Calculated properties

At the B3LYP-D4/C-PCM level, the second transition state in the aqueous cleavage of the Si-C bond of Si(OH)2-CH2 in the ring Si(OH)2CH2(SiH2CH2) (a cluster model of SiC or SiCO) by OH⁻ (3 further explicit waters, etchant at 1 mol/L, associative path; at this point: Si-C breaks and H transfer) shows a Si-C distance (bond to the leaving group) of 2.567 Å and a magnitude of the imaginary frequency of 224 cm-1. According to B3LYP-D4/C-PCM, the first transition state in the aqueous cleavage of the Si-C bond of SiF3-CH2SiH3 (a cluster model of SiC or SiCO) by F⁻ with NH4⁺ (3 further explicit waters, etchant at 1 mol/L, its parts already together, associative path; at this point: Si-F forms and Si-O forms) has a Si-C distance (bond to the leaving group) of 1.855 Å and a magnitude of the imaginary frequency of 84 cm-1. According to B3LYP-D4/C-PCM, the intermediate in the aqueous cleavage of the Si-C bond of Si(OH)3-CH2F (a cluster model of a low-k film, as made or after a plasma) by HF (3 further explicit waters, etchant at 1 mol/L, associative path; at this point: adduct) has a Si-C distance (bond to the leaving group) of 1.903 Å, a Si-F distance (new bond) of 1.753 Å and an angle between the new bond and the bond to the leaving group of 86 degrees. According to ωB97X-D3(BJ), the reactant complex of the gas-phase reaction Ru(C2H5)Cp(CO)2 + Si(CH3)(OSiH3)3 → Ru(CH3)Cp(CO)2 + Si(OSiH3)3(CH2CH3) (singlet; second reactant: a molecular model of a methyl; surface modeled: a low-k organosilicate) has a Si-C distance (bond that the reaction forms) of 4.25 Å and a Si-C Mayer bond order (bond that the reaction forms) of 0.00. According to B3LYP-D4/C-PCM, the intermediate in the aqueous cleavage of the Si-C bond of Si(OH)F2-CH3 (a cluster model of a low-k organosilicate) by water (helped by NH3) (3 further explicit waters, etchant at 1 mol/L, associative path; at this point: adduct) has a Si-C distance (bond to the leaving group) of 1.871 Å. At the ωB97X-D3(BJ) level, the gas-phase protolysis Si(CH3)3(N(CH3)2) + CH3C(O)OH → Si(CH3)2(N(CH3)2)(OC(CH3)(O)) + CH4 shows a Si-C distance (reacting bond in the first reactant) of 1.87 Å, a Si-C Mayer bond order (reacting bond in the first reactant) of 1.13, a Hirshfeld charge on the Si in the first reactant of 0.41 e, a H-O distance (reacting bond in the second reactant) of 0.97 Å and a H-O Mayer bond order (reacting bond in the second reactant) of 0.95. According to ωB97X-D3(BJ), the product adduct in the gas-phase ligand-exchange reaction of Al(CH₃)₂Cl with SiH₂I₂ to give Al(CH₃)ClI and SiH₂ICH₃ (2S+1 = 1) has a Si-C distance (bond that the reaction forms) of 1.85 Å and a Si-C Mayer bond order (bond that the reaction forms) of 1.17. According to ωB97X-D3(BJ), the transition state of the gas-phase ligand exchange Ti(CH3)2Cp2 + SiH3N(CH3)2 → Ti(N(CH3)2)(CH3)Cp2 + SiH3CH3 (on the singlet surface) has a Si-C distance (forming bond) of 2.25 Å and a Si-C Mayer bond order (forming bond) of 0.54.